[r2SCAN+rVV10] adsorbed cobalt cluster of 3 atoms on the clean Ti-terminated TiN(111) surface, lowest-energy isomer identified, without surface reaction (remark: this method missed its lab check; the slab's magnetism may be an artefact; its magnetic state differs between methods): average adatom–adatom binding energy per atom of the cluster, isolated-adatom reference (positive = attractive) = 0.28 eV, energy required to detach a single atom from the cluster onto the bare surface as an isolated adatom = 0.59 eV, cluster binding energy per atom with respect to atoms in vacuum (> 0 if bound) = 4.45 eV
[HSE06+D3(BJ)//r2SCAN+rVV10] supported Pd_2 cluster on bare α-Al2O3(0001), lowest-energy isomer identified, without surface reaction (remark: the same calculation in r2SCAN+rVV10 missed its lab check; the flat form isn't level): average adatom–adatom binding energy per atom of the cluster, isolated-adatom reference (positive = attractive) = 0.19 eV, energy required to detach a single atom from the cluster onto the bare surface as an isolated adatom = 0.39 eV, cluster binding energy per atom with respect to atoms in vacuum (> 0 if bound) = 1.74 eV
[DFT (PBEsol)] Al_3 on clean tetragonal W2N(001) (β-Mo2N structure), lowest-energy isomer identified, without surface reaction (remark: the same calculation in r2SCAN+rVV10 missed its lab check; the surface is metastable, as it has a lower form): average adatom–adatom binding energy per atom of the cluster, isolated-adatom reference (positive = attractive) = 0.03 eV, energy required to detach a single atom from the cluster onto the bare surface as an isolated adatom = 0.33 eV, energy per atom relative to the bulk metal = -0.72 eV, cluster binding energy per atom with respect to atoms in vacuum (> 0 if bound) = 4.53 eV
[HSE06+D3(BJ)//r2SCAN+rVV10] a 6-atom W cluster on β-Si3N4(10-10) with 4.5 NH2 and 4.5 NH per nm², lowest form found, unreacted with the surface (remark: the same calculation in r2SCAN+rVV10 missed its lab check; may include a change of the surface itself; rests on an intact structure that is metastable against reacting with the surface): average adatom–adatom binding energy per atom of the cluster, isolated-adatom reference (positive = attractive) = 3.76 eV
[r2SCAN+rVV10] In_6/α-cristobalite SiO2(101) with 4.9 single Si–OH groups per nm², lowest-energy isomer identified, without surface reaction (remark: this method missed its lab check): average adatom–adatom binding energy per atom of the cluster, isolated-adatom reference (positive = attractive) = 1.06 eV, energy required to detach a single atom from the cluster onto the bare surface as an isolated adatom = 1.66 eV, cluster binding energy per atom with respect to atoms in vacuum (> 0 if bound) = 1.74 eV, fragmentation energy into adsorbed clusters of 3 and 3 atoms = 2.80 eV
[r2SCAN+rVV10] Rh_3 on single-layer WS2, lowest-energy isomer identified, without surface reaction (remark: this method missed its lab check): average adatom–adatom binding energy per atom of the cluster, isolated-adatom reference (positive = attractive) = 0.55 eV, energy required to detach a single atom from the cluster onto the bare surface as an isolated adatom = 0.96 eV, energy per atom relative to the bulk metal = 2.57 eV, cluster binding energy per atom with respect to atoms in vacuum (> 0 if bound) = 3.22 eV
[RPBE] cluster of 3 In atoms on the clean Ta termination of θ-TaN(0001), lowest-energy isomer identified, without surface reaction (remark: the same calculation in r2SCAN+rVV10 missed its lab check): average adatom–adatom binding energy per atom of the cluster, isolated-adatom reference (positive = attractive) = 0.18 eV, energy required to detach a single atom from the cluster onto the bare surface as an isolated adatom = 0.38 eV, cluster binding energy per atom with respect to atoms in vacuum (> 0 if bound) = 2.83 eV
[RPBE] 5-atom Al cluster on the Pt(111) surface, lowest-energy isomer identified, without surface reaction (remark: the same calculation in r2SCAN+rVV10 missed its lab check): average adatom–adatom binding energy per atom of the cluster, isolated-adatom reference (positive = attractive) = -0.12 eV, energy per atom relative to the bulk metal = -1.15 eV, cluster binding energy per atom with respect to atoms in vacuum (> 0 if bound) = 4.31 eV, fragmentation energy into adsorbed clusters of 3 and 2 atoms = -0.28 eV
[HSE06+D3(BJ)//r2SCAN+rVV10] Mo_2 on Cl-terminated Si(100)-(2×1), one Cl per dimer atom, lowest energy found, reactions with the surface allowed (remark: the same calculation in r2SCAN+rVV10 missed its lab check; an atom lies within the surface; may include a change of the surface itself; includes the cost of raising sunken adatoms to the surface; it reacts with the surface, and a lower structure may well be missing): average adatom–adatom binding energy per atom of the cluster, isolated-adatom reference (positive = attractive) = 0.76 eV
[rev-vdW-DF2] a 2-atom In cluster on monolayer WSe2, lowest form found, unreacted with the surface (remark: the same calculation in r2SCAN+rVV10 missed its lab check): average adatom–adatom binding energy per atom of the cluster, isolated-adatom reference (positive = attractive) = 0.24 eV, energy required to detach a single atom from the cluster onto the bare surface as an isolated adatom = 0.48 eV, cluster binding energy per atom with respect to atoms in vacuum (> 0 if bound) = 1.18 eV
[DFT (PBEsol)] a 3-atom Ti cluster on Ru(0001), with a quarter layer of O in hcp hollows (2×2), lowest form found, including any reaction with the surface (remark: the same calculation in r2SCAN+rVV10 missed its lab check; it reacts with the surface, and a lower structure may well be missing): average adatom–adatom binding energy per atom of the cluster, isolated-adatom reference (positive = attractive) = 1.23 eV, energy per atom relative to the bulk metal = -2.46 eV, cluster binding energy per atom with respect to atoms in vacuum (> 0 if bound) = 8.28 eV
[rev-vdW-DF2] a 2-atom Pt cluster on bare wurtzite ZnO(10-10), lowest form found, unreacted with the surface (remark: the same calculation in r2SCAN+rVV10 missed its lab check): average adatom–adatom binding energy per atom of the cluster, isolated-adatom reference (positive = attractive) = 0.52 eV, energy required to detach a single atom from the cluster onto the bare surface as an isolated adatom = 1.04 eV, energy per atom relative to the bulk metal = 2.37 eV
[r2SCAN+rVV10] a 5-atom Co cluster on bare TaC(100), lowest form found, unreacted with the surface (remark: this method missed its lab check; a larger cell may hold a lower, longer shape): average adatom–adatom binding energy per atom of the cluster, isolated-adatom reference (positive = attractive) = 0.99 eV, energy required to detach a single atom from the cluster onto the bare surface as an isolated adatom = 1.26 eV, cluster binding energy per atom with respect to atoms in vacuum (> 0 if bound) = 3.97 eV, fragmentation energy into adsorbed clusters of 3 and 2 atoms = 1.40 eV
[DFT (PBEsol)] Pt_3 on clean GaN(10-10), lowest-energy isomer identified, without surface reaction (remark: the same calculation in r2SCAN+rVV10 missed its lab check): average adatom–adatom binding energy per atom of the cluster, isolated-adatom reference (positive = attractive) = 0.59 eV, energy required to detach a single atom from the cluster onto the bare surface as an isolated adatom = 1.16 eV, energy per atom relative to the bulk metal = 1.59 eV
[DFT (PBEsol)] a 3-atom Bi cluster on Cu(100), lowest form found, unreacted with the surface (remark: the same calculation in r2SCAN+rVV10 missed its lab check): average adatom–adatom binding energy per atom of the cluster, isolated-adatom reference (positive = attractive) = 0.10 eV, energy required to detach a single atom from the cluster onto the bare surface as an isolated adatom = 0.06 eV, cluster binding energy per atom with respect to atoms in vacuum (> 0 if bound) = 3.76 eV
[RPBE] a 6-atom Pd cluster on Ta(110), lowest form found, unreacted with the surface (remark: the same calculation in r2SCAN+rVV10 missed its lab check): average adatom–adatom binding energy per atom of the cluster, isolated-adatom reference (positive = attractive) = -0.09 eV, energy required to detach a single atom from the cluster onto the bare surface as an isolated adatom = -0.49 eV, cluster binding energy per atom with respect to atoms in vacuum (> 0 if bound) = 4.28 eV, fragmentation energy into adsorbed clusters of 4 and 2 atoms = -0.43 eV, fragmentation energy into adsorbed clusters of 3 and 3 atoms = -0.41 eV